Simulation summary

diffusion of the N self-interstitial along the Σ13 (510)[001] symmetric tilt grain boundary in rock-salt TiN
functional: RPBE
remark: not checked against measurements
defect segregation energy, E_seg, from the TiN bulk to the boundary (negative for attraction): -4.33 eV